Computed values

formula, symmetry, functional, result
orthorhombic Y5MgAg6, Immm, r2SCAN meta-GGA, elastic constant C44 31.3 GPa; elastic constant C55 20.7 GPa; elastic constant C66 29.6 GPa
monoclinic La3Mg7Sn4, C2/m, r2SCAN meta-GGA, elastic constant C46 0.4 GPa
triclinic C11H13N3O9Zn, P-1, r2SCAN+rVV10, elastic constant C44 11.6 GPa; elastic constant C55 6.3 GPa; elastic constant C66 14.2 GPa; elastic constant C14 -0.7 GPa; elastic constant C15 -2.8 GPa; elastic constant C16 -5.0 GPa
VNiPt6, P4/mmm, r2SCAN meta-GGA, elastic constant C11 348 GPa; elastic constant C12 189 GPa; elastic constant C13 190 GPa; elastic constant C33 354 GPa; elastic constant C44 118 GPa; elastic constant C66 127 GPa
orthorhombic La6SiN4, Cmcm, r2SCAN meta-GGA, elastic constant C11 139 GPa; elastic constant C12 61.9 GPa; elastic constant C13 64.6 GPa; elastic constant C22 142 GPa; elastic constant C23 57.6 GPa; elastic constant C33 135 GPa
orthorhombic YSc2NiCu2Al3, Amm2, r2SCAN meta-GGA, elastic constant C11 127 GPa; elastic constant C12 80.2 GPa; elastic constant C13 89.4 GPa; elastic constant C22 161 GPa; elastic constant C23 61.0 GPa; elastic constant C33 155 GPa
monoclinic Y4AsTeSe2, P2/m, r2SCAN+rVV10, elastic constant C46 26.4 GPa
Ti2NbCo, P4/mmm, r2SCAN meta-GGA, elastic constant C11 258 GPa; elastic constant C12 76.6 GPa; elastic constant C13 133 GPa; elastic constant C33 156 GPa; elastic constant C44 76.1 GPa; elastic constant C66 31.3 GPa